Simulation summary

HSE12s predicts that rock-salt InSe(0 0 1) surface in Fm-3m (17.4-Å-thick slab) (remark: doubtful: it includes the strain energy of another functional's geometry) has an E_surf of 0.21 J m⁻². mTASK predicts that the (10-10) surface of Mg2Si in P-62m (18.2 Å film) has a calculated bandgap of 0.00 eV. Experimentally, bulk Mg2Si (antifluorite, Fm-3m) has a band gap of 0.77 eV (0 K).